PbHgSe2 (Amm2), under 1 GPa by r2SCAN+rVV10 => V/N 25.6 Å3/atom
KSc2Cl6 (P-31m), using the KSc2Br6 cell parameters by DFT (PBEsol) => electronic density of states near the Fermi level (within about 0.2 eV) 1.168 states/eV per atom